1. gas-phase reaction SeMe(OH) → SeMe + OH: PBE0-D3(BJ) (remark: not checked against measurements) bond-breaking enthalpy at 298 K 260.0 kJ/mol, entropy change of the reaction at 298 K and 1 bar 135 J/(mol K)
2. a free-standing (110) film of 8 cation layers cut from polar orthorhombic (Pca21) HfO2, polar axis c, with 3 NH3 taken up on each face per 36 Å² cell: r2SCAN+rVV10 (remark: the same calculation in HSE06 missed its lab check; some molecules are loosely bound and turn easily; sensitive to the arrangement of H; the k-mesh can miss a band edge) depth of the bulk valence band maximum below the average of the two surface vacuum levels 5.43 eV
3. InRh<sub>2</sub>La<sub>2</sub> (#127), r2SCAN lattice parameters and atomic positions: r2SCAN + SOC + Boltzmann transport with a constant relaxation time (remark: the same calculation in r2SCAN missed its lab check on Hall coefficients for a constant mean free path) ordinary low-field Hall coefficient R<sub>H</sub> for B ∥ a at 295 K (negative for electrons) -6.52 ×10⁻¹⁰ m³/C, R<sub>H</sub> (ordinary, B → 0, B ∥ c, T = 295 K, negative if electron-like) -18.9 ×10⁻¹⁰ m³/C, low-field ordinary Hall constant at 295 K, averaged over field directions (positive if hole-like) -10.7 ×10⁻¹⁰ m³/C
4. isolated Zn⁰–Pd⁰ atom pair, lowest-energy electronic state found: scalar-relativistic r2SCAN highest occupied molecular orbital (HOMO) energy at r = 1.3 Å -3.94 eV, highest occupied molecular orbital (HOMO) energy at r = 1.4 Å -4.21 eV, highest occupied molecular orbital (HOMO) energy at r = 1.5 Å -4.54 eV, highest occupied molecular orbital (HOMO) energy at r = 1.6 Å -4.77 eV, highest occupied molecular orbital (HOMO) energy at r = 1.8 Å -4.93 eV, highest occupied molecular orbital (HOMO) energy at r = 2 Å -4.87 eV
5. clean Si-Co-Si trilayer-terminated CoSi<sub>2</sub>(111), surface Si atom (bonded to 3 Co and 2 Si, and to Cl and Ta of the adsorbate; level with the adsorbate-free surface's top heavy atom) beside reacted TaCl5 (split into Cl3Ta (on Co and Si), Cl (on Si) and Cl (on Co and Si)), θ = 0.91 nm⁻²: RPBE ΔSCF on r2SCAN+rVV10 geometries (remark: its lab check passed, but had no case like this; other products may be lower) Si 2p3/2 core-level binding energy relative to E<sub>F</sub> (calibrated against one experimental peak) 99.71 eV, E<sub>B</sub>(Si 2p3/2) − E<sub>B</sub>(substrate Si 2p3/2) 0.21 eV
6. anatase (titanium dioxide), interstitial H: DD-RSH-CAM (remark: this method missed its lab check) donor level (1+/0) above E<sub>v</sub> 4.35 eV, donor ionization energy (1+/0) 0.31 eV
7. rutile TiO<sub>2</sub> supercell (8 formula units) with 1 Al substituting for Ti and 1 F for O, lowest-energy arrangement considered, (101) film with in-plane lattice parameters fixed to those of IrO<sub>2</sub>, SG P1, axes as in ideal rutile: LDA (remark: the same calculation in r2SCAN+rVV10 missed its lab check; for one orientation of the dopants; r2SCAN+rVV10 missed a lab check of how strain shifts anatase's soft mode; undoped rutile TiO2 comes out much too soft) ω<sub>soft</sub> (E ∥ a) 65 cm⁻¹, b-axis soft-mode frequency 65 cm⁻¹, soft phonon frequency for polarization along c 124 cm⁻¹, proportion of the ionic dielectric response along a arising from the soft phonon 0.22, proportion of the ionic dielectric response along b arising from the soft phonon 0.19, Δε<sub>soft</sub>/ε<sub>ion</sub> along c 0.58
8. 3C-silicon carbide (#216), Pt-on-C substitution, q = +2, no scattering by free electrons or holes: PBEsol (partly with r2SCAN force constants) + T-matrix and Boltzmann transport (remark: the same calculation in r2SCAN missed its lab check on dopants that give free carriers; the defect's scattering is probably a little low; from a small supercell, whose images affect the defect strongly) defect density required to reduce the lattice thermal conductivity by 10% at 300 K 3.1e+18 cm^-3, defect density required to reduce the lattice thermal conductivity by 50% at 300 K 4.2e+19 cm^-3